Calculated properties

At the DFT (PBEsol) level, Ru-site Zr (Zr_Ru) in triclinic Ba2 La1 O6 Ru1 [P-1, No. 2] (1/4 substitution) (remark: not the ground state) shows a total spin moment m_s of the cell of 8 μB and a highest spin magnetic moment among all atomic sites of 1.456 μB.
According to r²SCAN+rVV10, a neutral native Zn interstitial (Zn_i) in cubic Po1 Zn1 [F-43m, No. 216] (32-atom supercell) has a total spin moment m_s of the cell of 0.000 μB and a highest spin magnetic moment among all atomic sites of 0.000 μB.
At the r2SCAN meta-GGA level, Ac-site Ti (Ti_Ac) in rhombohedral Ac1 I6 Na2 Rb1 [R3, No. 146] (1/4 substitution) shows a total spin moment m_s of the cell of 1 μB and a highest spin magnetic moment among all atomic sites of 1.001 μB.
At the DFT (PBEsol) level, a neutral native Ti interstitial (Ti_i) in monoclinic Ge1 Hf2 O8 Ti1 [P2, No. 3] (36-atom supercell) shows a total spin moment m_s of the cell of 2 μB and a highest spin magnetic moment among all atomic sites of 0.584 μB.
According to optPBE-vdW, a neutral vacancy on the Ge sublattice (V_Ge) (next to 2 Co and 2 Ru) in tetragonal Co3 Ge4 La2 Ru1 [P-4m2, No. 115] (30-atom supercell) (remark: doubtful) has a total spin moment m_s of the cell of 2.999 μB.
According to rev-vdW-DF2, Ge substituting for Al in Ca2Al2Se5 [P-3m1] (1 in 8) (remark: doubtful: the moment doesn't fit the electron count, so bands are partly filled on this k-mesh) has a total spin moment m_s of the cell of 0.556 μB and a highest spin magnetic moment among all atomic sites of 0.098 μB.
At the DFT (PBEsol) level, Nb-site La (La_Nb) in fergusonite YNbO4 [C2/c, No. 15] (1/4 substitution) shows a total spin moment m_s of the cell of 2 μB and a highest spin magnetic moment among all atomic sites of 0.420 μB.
According to TM, Y-site Hf (Hf_Y) in YAG (Y3Al5O12) [Ia-3d, No. 230] (1/12 substitution) has a total spin moment m_s of the cell of 1 μB and a highest spin magnetic moment among all atomic sites of 0.447 μB.
At the r²SCAN+D3(BJ) level, I-site S (S_I) in orthorhombic Au1 I1 [Cmme, No. 67] (1/16 substitution) (remark: doubtful: the moment doesn't fit the electron count, so bands are partly filled on this k-mesh) shows a total spin moment m_s of the cell of 0.704 μB and a highest spin magnetic moment among all atomic sites of 0.339 μB.
At the TASK level, Se-site Bi (Bi_Se) in a sheet of ordered SnS1.5Se0.5 (1/6 substitution) shows a total spin moment m_s of the cell of 1 μB and a highest spin magnetic moment among all atomic sites of 0.336 μB.
According to r²SCAN+rVV10, a neutral vacancy on the O sublattice (V_O) (site 1 of 2) in rhombohedral Fe1 Li1 O6 Ti2 [R3, No. 146] (40-atom supercell) (remark: not the ground state) has a total spin moment m_s of the cell of 18 μB and a highest spin magnetic moment among all atomic sites of 3.979 μB.
At the r2SCAN meta-GGA level, As substituting for Se (site 2 of 2) in W3Se2Te4 [P3m1] (1 in 8) (remark: doubtful: the moment doesn't fit the electron count, so bands are partly filled on this k-mesh) shows a total spin moment m_s of the cell of 0.682 μB and a highest spin magnetic moment among all atomic sites of 0.077 μB.
According to DFT (PBEsol), a neutral vacancy on the Cl sublattice (V_Cl) (6-fold site) in tetragonal Cl2 Cs1 [I4/mmm, No. 139] (30-atom supercell) has a total spin moment m_s of the cell of 1 μB and a highest spin magnetic moment among all atomic sites of 0.508 μB.
According to vdW-DF2, Mo-site Fe (Fe_Mo) (site 1 of 2) in trigonal Mo2 S6 Sn1 [P3m1, No. 156] (1/8 substitution) (remark: doubtful: the moment doesn't fit the electron count, so bands are partly filled on this k-mesh) has a total spin moment m_s of the cell of 1.239 μB and a highest spin magnetic moment among all atomic sites of 1.151 μB.
According to r2SCAN meta-GGA, N substituting for S (site 6 of 7) in MgZn7S7Se [P3m1] (1 in 21) (remark: doubtful) has a total spin moment m_s of the cell of 0.302 μB and a highest spin magnetic moment among all atomic sites of 0.074 μB.
According to DFT (PBEsol), a neutral vacancy on the Ca sublattice (V_Ca) in orthorhombic Ca2 O4 Ti1 [Fddd, No. 70] (28-atom supercell) has a total spin moment m_s of the cell of 2 μB and a highest spin magnetic moment among all atomic sites of 0.264 μB.
According to MS0, O-site As (As_O) in cubic Ac1 H1 O1 [F-43m, No. 216] (1/8 substitution) has a total spin moment m_s of the cell of 1 μB and a highest spin magnetic moment among all atomic sites of 0.319 μB.
At the r2SCAN meta-GGA level, Zn substituting for Mn (site 2 of 2) in Rb2Mn3O4 [P-1] (1 in 12) (remark: not the ground state) shows a total spin moment m_s of the cell of 55 μB and a highest spin magnetic moment among all atomic sites of 4.175 μB.
At the HSE06 hybrid DFT level, a neutral vacancy on the P sublattice (V_P) (4-fold site) in rhombohedral P3 Rb1 Zn4 [R-3m, No. 166] (32-atom supercell) (remark: doubtful) shows a total spin moment m_s of the cell of 0.500 μB and a highest spin magnetic moment among all atomic sites of 0.045 μB.
According to r2SCAN meta-GGA, Pt-site In (In_Pt) in rhombohedral Ba4 O6 Pt1 [R-3c, No. 167] (1/4 substitution) (remark: doubtful) has a total spin moment m_s of the cell of 0.926 μB.
At the r2SCAN meta-GGA level, Sc-site Ca (Ca_Sc) in monoclinic Bi1 O6 Sc1 Sr2 [P21/c, No. 14] (1/4 substitution) shows a total spin moment m_s of the cell of 1 μB and a highest spin magnetic moment among all atomic sites of 0.061 μB.
According to DFT (PBEsol), Mo substituting for V in Mg3VO4 [Pm-3m] (1 in 4) has a total spin moment m_s of the cell of 0.960 μB and a highest spin magnetic moment among all atomic sites of 2.422 μB.
According to r²SCAN+rVV10, a neutral Zn vacancy (site 3 of 4) in Mg3Zn4S7 [Cm] (42-atom cell) has a total spin moment m_s of the cell of 2 μB and a highest spin magnetic moment among all atomic sites of 0.240 μB.
At the r²SCAN+D3(BJ)-ATM level, La-site Ba (Ba_La) in hexagonal In1 La1 O3 [P63/mmc, No. 194] (1/6 substitution) shows a total spin moment m_s of the cell of 1 μB and a highest spin magnetic moment among all atomic sites of 0.075 μB.
According to DFT (PBEsol), Ta-site Mn (Mn_Ta) in gamma-Ba4Ta2O9 [P63/m, No. 176] (1/4 substitution) has a total spin moment m_s of the cell of 2 μB and a highest spin magnetic moment among all atomic sites of 1.635 μB.
According to r2SCAN meta-GGA, neutral antisite Ni on the Ti sublattice (Ni_Ti) in tetragonal Ni1 Ti2 Zn5 [I4/mmm, No. 139] (32-atom supercell) (remark: doubtful: two programs disagree under PBEsol) has a total spin moment m_s of the cell of 7.11 μB and a highest spin magnetic moment among all atomic sites of 0.837 μB.
At the MS-B86bl level, a neutral native Sr interstitial (Sr_i) in hexagonal O1 Sb2 Sr2 Zn2 [P63/mmc, No. 194] (42-atom supercell) (remark: doubtful) shows a total spin moment m_s of the cell of 0.433 μB and a highest spin magnetic moment among all atomic sites of 0.008 μB.
According to r²SCAN+rVV10, Sn-site Sb (Sb_Sn) in monoclinic Br6 Sn1 Zr1 [C2/m, No. 12] (1/4 substitution) has a total spin moment m_s of the cell of 1 μB and a highest spin magnetic moment among all atomic sites of 0.479 μB.
At the DFT (PBEsol) level, a neutral vacancy on the Bi sublattice (V_Bi) (site 1 of 2) in a sheet of Bi2 Br1 I1 O2 (24-atom supercell) (remark: doubtful) shows a total spin moment m_s of the cell of 0.440 μB and a highest spin magnetic moment among all atomic sites of 0.081 μB.
According to DFT (PBEsol), Pt substituting for Rh in Rb2K2RhO4 [C2/m] (1 in 4) (remark: doubtful) has a total spin moment m_s of the cell of 7 μB and a highest spin magnetic moment among all atomic sites of 1.357 μB.
At the r²SCAN+rVV10 level, O-site F (F_O) in tetragonal Fr2 Ni1 O2 [I4/mmm, No. 139] (1/10 substitution) shows a total spin moment m_s of the cell of 9 μB and a highest spin magnetic moment among all atomic sites of 1.298 μB.
At the rVV10 level, S-site N (N_S) (site 6 of 10) in trigonal S10 Sn2 Ti2 Zr1 [P3m1, No. 156] (1/30 substitution) shows a total spin moment m_s of the cell of 1 μB and a highest spin magnetic moment among all atomic sites of 0.592 μB.